Computed values

methylated amorphous SiO2 (a model of SiOCH), with 2.8 Si-CH3 and 1.4 OH per nm², reaction O-H* + Ru(EtCp)2 → O-Ru(EtCp)* + EtCpH (Ru(EtCp)2 = bis(ethylcyclopentadienyl)ruthenium) at a full inhibitor layer of 1,3-diisopropylimidazol-2-ylidene (bound by IiPr + H* → C9H17N2*; 0.7 per nm²), 1.45 nm² cell, gas at 10 Pa by transition-state theory on r2SCAN+rVV10 (remark: not checked against measurements; one patch of a glass that a learned potential made; the slab may have a lower form; with estimated vibrations) => activation energy of the reaction from the adsorbed state, from the local Arrhenius slope at 250 °C 2.79 eV, log10(A / s⁻¹) for the reaction from the adsorbed state at 250 °C 13.2, log k (base 10, k in s⁻¹) for the surface reaction from the adsorbed state at 250 °C -13.7, log10 of the back-reaction rate constant in s⁻¹ at 250 °C 7.8, Ea,des of the gaseous product at 250 °C (Arrhenius) 1.29 eV, lg(A/s⁻¹), desorption of the gaseous product, T = 250 °C 19.2
clean Cu(111) surface, reaction C6H9* + H2 → hexyne + H* at a full inhibitor layer of 3-hexyne (bound by hexyne → C6H9* + ½ H2; 2.7 per nm²), 1.48 nm² cell, gas at 10 Pa by transition-state theory on optB88-vdW//r2SCAN+rVV10 (remark: r2SCAN+rVV10 missed its lab check on layers' densities and losses; a higher saddle may lie on the way) => activation energy of the reaction from the adsorbed state, from the local Arrhenius slope at 250 °C 0.80 eV, log k (base 10, k in s⁻¹) for the surface reaction from the adsorbed state at 250 °C 3.9, log10 of the back-reaction rate constant in s⁻¹ at 250 °C -1.4, log10 γ (γ = reaction probability per collision) at 250 °C -9.6